PbBe3O4 in Ama2 by r²SCAN -> ε∞ (r2SCAN) 4.25
Tl4CaTe3 in I4/mcm by r2SCAN+rVV10 -> formation energy -0.72 eV per atom
Mn3Rh4PdAgIn3 in P21, (001) facet, slab: large by RPBE -> energy of oxygen adsorption with the revised Perdew–Burke–Ernzerhof (RPBE) functional 0.77 eV, RPBE Ead(CO) -0.64 eV, E_ads(O) − E_ads(CO) (RPBE) 1.41 eV
Hf3NbC4 in Pm-3m by r²SCAN -> net magnetization 0.00 Bohr magnetons per atom
Sc2ZrNi4Si4 in Immm by r²SCAN -> particle elongation (Gibbs–Wulff construction) 1.06, flatness of the equilibrium crystal shape 1.04, Wulff area fraction of the main facet family 47 %, Wulff-averaged surface energy 1.90 J m⁻², 5 nm particle formation energy -0.669 eV per atom, particle sphericity from the Wulff construction 0.94
Ta8InBi in I4mm by r2SCAN+rVV10 -> net magnetization 0.00 Bohr magnetons per atom
GdAl23Ge6O48 in Pm by HSE06 -> theoretical energy band gap 5.55 eV
ZrSiO in P4/nmm, (203) surface by r²SCAN -> work function Φ 4.32 eV